Simulation summary

According to a collision-limit estimate on CCSD(T)//PBE0-D3(BJ), the gas-phase reaction GaCl3(OMe2) → GaCl3 + Me2O (remark: not checked against measurements) has a log10 k∞ (s⁻¹), upper bound, 200 °C of 6.1, a log10 k∞ (s⁻¹), upper bound, 300 °C of 8.1 and a log10 k∞ (s⁻¹), upper bound, 400 °C of 9.5. At the HSE06 on r2SCAN geometries level, an In atom (bonded to 6 O at 2.11 to 2.27 Å) in non-crystalline In-Zn oxide of metal composition In:Zn = 2:1 (pristine, quenched model 1) (remark: such values missed their lab check, which had only other elements; a learned potential made the glass) shows a C_Q (e²qQ/h) of ¹¹⁵In of 201 MHz. According to transition-state theory on r2SCAN+rVV10, H2O adsorbed on a full inhibitor layer of 2,2,6,6-tetramethyl-3,5-heptanedione (enol) (bound by Hthd → C11H19O2* + ½ H2; 1.3 per nm²) on W(110) (clean surface) (1.48 nm² supercell, gas pressure 10 Pa) (remark: this method missed its lab check on layers' densities and losses) has a log10(θ) at adsorption-desorption equilibrium for the intact molecule, 250 °C, reactions ignored of -5.4. At the HSE06 level, a carbon interstitial (C_i) in beta-trisilicon tetranitride (net magnetization 1 μB (q = -1), 0 μB (q = -2), metastable geometry for q = -1) (remark: such barriers missed their lab check, and real ones can be far lower) shows a Marcus hole-capture barrier, q = -2 of 0.51 eV.